Calculated properties

At the r²SCAN+rVV10 level, a 2-atom Sn cluster on Si(100)-(2×1):H with one H on each dimer atom (most favorable adsorption geometry found, cluster unreacted with the surface) (remark: this method missed its lab check; the intact adatom is only metastable; rests on an intact structure that is metastable against reacting with the surface; the flat form isn't level) shows a binding energy per atom against isolated adatoms (positive if bound) of 0.89 eV and an energy to detach one atom as an isolated adatom of 1.77 eV.
According to ωB97M-V/SMD//B3LYP-D4 with 12 explicit outer waters plus a DLPNO-CCSD(T) correction found without them, the ionization equilibrium [Y(C$_3$H$_2$O$_4$)(H$_2$O)$_5$]⁺ ⇌ H⁺ + [Y(C$_3$H$_2$O$_4$)(OH)(H$_2$O)$_4$] in aqueous media (ligand, in any protonation state: malonate) (remark: the same calculation in ωB97M-V/SMD missed its lab check; the method's mean absolute error on like measurements is 1.9 log units) has a pKa at 25 °C of 10.4.
At the r²SCAN+rVV10 on rescaled rev-vdW-DF2 geometries level, Pd in place of one Si atom in the top plane of the Si-terminated tetragonal WSi2(112) surface (remark: the same calculation in rev-vdW-DF2 missed its lab check on pure metals; metastable, as the impurity lies lower away from the site) shows a substitution energy (Pd taken from solid Pd, Si returned to solid Si) of 0.26 eV and a segregation energy (from the like site 4.4 Å deep, negative if this site is favored) of -1.94 eV.
At the r²SCAN on HSE06 geometries level, a Pt$_{\mathrm{Ge}}$ center in diamond-cubic germanium [Fd$\bar{3}$m] (at the measured lattice, charge +1, spin 1/2, about C3v symmetry, nucleus: Ge with 4 Ge at 2.45 Å, 6.14 Å from the atom with the most spin, mean of 3 alike) (remark: sensitive to the k-mesh; rough, as it's sensitive to the k-mesh; the isotropic part lacks core polarization) shows an isotropic ⁷³Ge hyperfine coupling a of -16.9 MHz and an axial ⁷³Ge hyperfine coupling b (A∥ = a + 2b) of -1.32 MHz.